DFT results

1. monoclinic Sr<sub>3</sub>Au<sub>2</sub>Sn<sub>3</sub>Pb [Cm]: DFT (r2SCAN) theoretical band gap E<sub>g</sub> 0.00 eV